Task: estimate the mBEEF result for Pd_Bi⁰ in rhombohedral Ca2Pd3Bi in No. 166 (24-atom host supercell, chemical potentials taken from the elemental phases) (remark: doubtful: it includes the strain energy of another functional's geometry).
Answer: defect formation energy -0.25 eV

Task: estimate the HSE result for Sc2Zn3O6 in R3m.
Answer: calculated widest gap near the Fermi level 3.766 eV and calculated gap between filled and empty levels 3.766 eV

As measured, undoped CdSnO3 (ilmenite, R-3) has a band gap of 3.07 eV.
Task: estimate the LDA result for Zr_Sn in ilmenite CdSnO3 (with 25% zirconium).
Answer: calculated widest gap near the Fermi level 1.578 eV and calculated gap between filled and empty levels 1.578 eV

Task: estimate the GGA-PBEsol result for orthorhombic Ag4AuSnBiSb in No. 24.
Answer: volume 20.4 Å³/atom

Q: What does MS0 give for B2 LaAg(110) surface (13.3 Å thick)?
A: The work function is 2.79 eV.

Task: estimate the rVV10 result for a sheet of Pd3NiSe8 in C2/m (1 layer).
Answer: ionization energy 5.46 eV

Task: estimate the r²SCAN result for YPd5Al2 in Fmmm (remark: doubtful: a label or description may not fit the structure that was computed).
Answer: lattice constant a 5.809 Å and lattice constant b 5.812 Å

Q: What does r²SCAN give for Ti_Hf (16-fold site) in monoclinic HfCr3 in No. 12 (1 out of 9)?
A: The density of states within about 0.4 eV of the Fermi level is 0.723 states/eV per atom.

Task: estimate the WC result for Ni_Al in tetragonal AuAl in No. 140 (1 out of 16).
Answer: density of states within about 0.4 eV of the Fermi level 0.319 states/eV per atom

Task: estimate the r²SCAN result for Va_Ti⁰ in orthorhombic SrMg2Ti2O7 in No. 44 (24-site supercell).
Answer: calculated widest gap near the Fermi level 1.691 eV and calculated gap between filled and empty levels 0.000 eV

Q: What does rVV10 give for Ta_W⁰ (site 2 of 2) in trigonal TaW2SnS8 in No. 156 (36-site supercell)?
A: The density of states within about 0.4 eV of the Fermi level is 0.321 states/eV per atom.

Task: estimate the r²SCAN+SOC result for tetragonal AuAg2In(100) surface in No. 139 (6.1 Å thick) (remark: doubtful).
Answer: work function 4.40 eV

Task: estimate the GGA-PBEsol result for orthorhombic K3F2Br(100) surface in No. 71 (10.7 Å thick).
Answer: electron affinity 1.28 eV

Task: estimate the PBEsol+D3(BJ) result for the (11-20) surface of RbGeSbBr6 in P312 (10.8 Å film) (remark: doubtful: it includes the strain energy of another functional's geometry).
Answer: surface energy 0.29 J/m2

Task: estimate the HSE12+SOC result for a film, in (010) orientation, of La3Au2As4 (thickness: approx. 8 Å, indexing: ordered cell, substitution: Sb for outermost As).
Answer: calculated band gap 0.00 eV

Task: estimate the HSE result for Au_Mo in tetragonal TaMoN in No. 129 (1 out of 8).
Answer: density of states within about 0.4 eV of the Fermi level 0.281 states/eV per atom

Q: What does PBEsol+U give for monoclinic Na2Cu2ZrS4(010) surface in No. 12 (3.7 Å thick) (remark: doubtful: it includes the strain energy of another functional's geometry)?
A: The surface energy is 0.41 J/m2.

Q: What does r²SCAN give for In_Cd (site 2 of 2) in monoclinic CdZn2S3 in No. 8 (1 out of 6)?
A: The substitution energy is 1.32 eV.

Q: What does HSE give for orthorhombic ordered Ta0.5Nb2.5GaN in No. 38?
A: The energy of formation is -0.81 eV/atom.

Task: estimate the GGA-PBEsol result for Va_Ge⁰ (site 1 of 4) in monoclinic ordered Sn0.2Ge0.8S0.4Te0.6 in No. 8 (30-atom host supercell, chemical potentials taken from the elemental phases).
Answer: defect formation energy 0.33 eV

Task: estimate the HSE result for the (100) surface of CaNiAgGe in P4/nmm (9.8 Å film).
Answer: work function 3.33 eV

Q: What does r²SCAN give for O_N in orthorhombic InGaNSb in No. 31 (1 out of 8)?
A: The substitution energy is -2.03 eV.

Q: What does HSEsol+SOC give for the (110) surface of HfPtCuIn in F-43m (6.8 Å film) (remark: doubtful)?
A: The density of states within about 0.2 eV of the Fermi level is 0.510 states/eV per atom.

Task: estimate the GGA-PBEsol result for cubic Fr2PdH6(110) surface in No. 225 (12.8 Å thick).
Answer: surface energy 0.16 J/m2

Q: What does r²SCAN give for Ti3Ge in Cmcm?
A: The lattice constant a is 6.089 Å, the lattice constant b is 9.201 Å, the lattice constant c is 4.562 Å, the density is 5.620 g/cm³, the mean distance to the nearest neighbour is 2.692 Å and the mean distance from Ti to its 11 nearest neighbours is 2.817 Å.

Q: What does LDA give for tetragonal Hf2Ni in No. 140?
A: The density of states within about 0.2 eV of the Fermi level is 1.029 states/eV per atom.

Q: What does GGA-PBEsol give for rhombohedral FePt2Ni2(11-20) surface in No. 160 (9.3 Å thick)?
A: The density of states within about 0.2 eV of the Fermi level is 1.290 states/eV per atom, the spin polarisation near the Fermi level is -60.06 % and the largest spin moment on one atom is 3.014 μB.

Q: What does HSE give for cubic Ba2CrNbO6 in No. 225 (remark: not the ground state)?
A: The net moment is 0.30 μB/atom.

Task: estimate the SG4 result for cubic NH4At in No. 215.
Answer: mean electronic relative permittivity 3.957, long-wavelength refractive index (mean over directions) 1.989 and birefringence (extraordinary less ordinary index) 0.000

Task: estimate the PET-MAD-S 1.6 (machine-learned potential) result for the (100) surface of LaInOSe2 in P4/nmm (8.2 Å film).
Answer: surface energy 0.48 J/m2

Task: estimate the GGA-PBEsol result for Ti substituting for Zr in HfZrB4 in P6/mmm (1 in 4).
Answer: density of states within about 0.4 eV of the Fermi level 0.102 states/eV per atom

Q: What does r²SCAN+SOC give for Sn_La⁰ (next to 2 La, 2 Pd and 5 Sn) in orthorhombic La4PdSn3 in No. 25 (32-atom host supercell, chemical potentials taken from the elemental phases) (remark: doubtful: it includes the strain energy of another functional's geometry)?
A: The defect formation energy is 2.15 eV.